Crystal & Case & Theory & Remark & Net s spin on the atom (in its PAW sphere) [electrons] & Net p spin on the atom (in its PAW sphere) [electrons] & Net d spin on the atom (in its PAW sphere) [electrons] \\
\hline
amorphous InGaZnO$_{4}$ with a low mass density of 5.53 g cm⁻³ & In atom (neighbours O at 2.04, 2.17, 2.28, 2.45 and 2.47 Å; nearest metal Zn at 2.80 Å; 2.12 Å from the defect) with the most spin in its sphere at an O vacancy holding one H (charge 0; as H on metal; the missing O was bonded to 1 In and 2 Zn; nearest metals Zn at 1.3 Å, Zn at 2.1 Å, In at 2.1 Å, Ga at 3.1 Å and Zn at 3.7 Å) & HSE06 on r2SCAN geometries & a learned potential made the glass; it may ionize in a larger cell; this form is never the stable one in HSE06 & 0.155 & 0.061 & 0.007 \\